First-principles data

tetragonal O2 Sn1 Zn1 (P4mm) by LDA (remark: doubtful: it includes the strain energy of another functional's geometry) -> formation enthalpy -1.41 eV per atom
RuAl2 (I4/mmm) by r²SCAN -> volume per atom 13.7 Å³ per atom